DFT results

## BaCdMnZn₂As₂O₂ [#107], cell parameters taken from BaSrMnZn₂As₂O₂
DFT (r2SCAN) results
average nearest-neighbor distance: 2.440 angstrom
average Cd-site bond length (4 nearest neighbors): 2.615 angstrom

## Pt₅GaAs [#123]
DFT (r2SCAN) results
spectral reflectance at 589 nm: 64.81 %
refractive index at 589 nm: 3.954
extinction coefficient at 589 nm: 4.516
extinction coefficient at 193 nm: 1.880